Compound; Case; Functional; Remark; Closest Sc(ads)–Al(surf) contact [angstrom]; Closest I(ads)–Al(surf) contact [angstrom]; Longest Sc-I bond length in the adsorbate [angstrom]
ScI3 on Al/Sc-terminated Al3Sc(111) with 16.4 preadsorbed Al atoms/nm²; 1.16 nm² surface supercell; rev-vdW-DF2; the surface itself rearranges; 2.88; 2.67; 2.96